First-principles data

- tetragonal NiAuSn4 (P4/mmm): PET-OMat-S (machine-learned potential) G_VRH 12.63 GPa, E_VRH 35.68 GPa, elastic stiffness constant C11 88.68 GPa, elastic stiffness constant C12 63.92 GPa, elastic stiffness constant C13 53.12 GPa, elastic stiffness constant C33 93.50 GPa
- orthorhombic NbWRu2Ni2 (Imm2): GGA-PBEsol formation enthalpy 0.00 eV per atom